DFT results

At the PBEsol on HSE06 geometries level, the In-N pair (In(Sn)–N(O)) in tetragonal rutile SnO₂ (charge +3, spin 1/2, about C1 symmetry, nucleus: In with 4 O at 1.97 to 2.23 Å and 1 N at 2.29 Å, part of the defect, 2.29 Å from the atom with the most spin) (remark: the isotropic part lacks core polarization) shows an isotropic part of the ¹¹⁵In hyperfine interaction of 132 MHz and an anisotropic ¹¹⁵In hyperfine interaction constant b (A∥ = a + 2b) of 20.0 MHz.
According to LAK ΔSCF on r2SCAN geometries, an N atom (bonded to 5 Ti at 2.05 to 2.10 Å; 2.2 Å from the defect's centre; 4.2 Å into the electrode from the electrode's outer plane) at a Ti vacancy (4.2 Å into the electrode from the electrode's outer plane) in a stack of m-HfO₂(010) with TiN(001) top and bottom electrodes and 3.7 additional O atoms per nm² (remark: atoms' shifts narrowly missed their lab check; one small model of the interface) has a N 1s CEBE (zero at E_F, scale calibrated to one measured line) of 396.48 eV and a N 1s XPS chemical shift from the mean line of the electrode interior in the defect-free stack of -0.62 eV.
At the PBEsol level, the step along [01-1] (that of faces tilted towards (111)) on the (211) surface of W (space group Im-3m) (unreconstructed monolayer-high step modeled by a (533) vicinal slab with 14.6 Å terraces, at the W site having 10 neighbors within a radius of 3.28 Å) shows a z − z_bulk (z along the outward normal of the vicinal surface) of -0.06 angstrom, a mean bond-length relaxation (d − d_bulk)/d_bulk of -1.5 % and a centroid of the occupied d-projected DOS with respect to E_F of -2.58 eV.
At the HISS level, a near-interface interstitial H atom in the SiO₂-on-GaN(1-100) stack (1.9 Å into the amorphous SiO2 from interface 2, bonded to 1 O at charge +1, bonded to 1 Si at charge -1, Fermi level at the VBM of GaN, against H2 molecules) (remark: one site in one model; not checked against measurements) shows a defect formation energy in charge state +1 of -2.87 eV.
At the RPBE//r2SCAN+rVV10 level, the etch step *Al + *OH + HBr(g) → *Al-Br + H2O(g) (HBr turning OH into H2O) on hydroxylated (0001) surface of α-Al₂O₃, with terminal and bridging OH at 5.1 and 5.1 nm⁻² respectively (1.37 nm² slab model) (remark: not checked against measurements) shows an overall reaction energy at the best site identified (reactants and products both separated) of -0.27 eV.
At the HSE06 on r2SCAN geometries level, a Zn atom (with a share of the trapped electrons; neighbours O at 1.99, 2.02 and 2.13 Å; nearest metal Zn at 2.50 Å; 1.62 Å from the defect) at an O vacancy (charge 0; the missing O was bonded to 1 In and 2 Zn; nearest metals Zn at 1.6 Å, Zn at 1.6 Å, In at 2.1 Å, Zn at 2.8 Å and In at 3.0 Å) in amorphous multicomponent oxide with In, Ga and Zn cations in a mole ratio of 1:1:2 (remark: such values missed their lab check; a learned potential made the glass) shows a C_Q (e²qQ/h) of ⁶⁷Zn of 15.0 MHz and a η (EFG) of 0.71.
At the ωB97X-D3(BJ) level, the pre-reaction complex of the gas-phase insertion SnCl₂ + SiHCl → Sn(SiHCl₂)Cl (spin singlet) shows a Sn–Cl distance (bond broken in the reaction) of 2.57 angstrom, a Sn-Cl Mayer bond order (bond broken by the reaction) of 0.51, a Sn–Si distance (bond formed in the reaction) of 3.10 angstrom, a Mayer bond order for the tin–silicon bond established in the course of the reaction of 0.26, a Si–Cl distance (bond formed in the reaction) of 2.29 angstrom and a Mayer bond order for the silicon–chlorine bond established in the course of the reaction of 0.72.
According to dielectric-dependent r2SCAN hybrid on r2SCAN geometries, interstitial H at the threading mixed (a+c) dislocation in AlN (space group P6₃mc) (b = (1/3)⟨11-23⟩, u = [0001], gliding on (1-100), lowest-energy core of those found, linear defect density 1/(10.0 Å)) (remark: the same calculation in r2SCAN missed its lab check in Si; may not be converged with the cell's size) has an E_b to the dislocation (q = +1, E_b > 0 attractive) of 2.27 eV.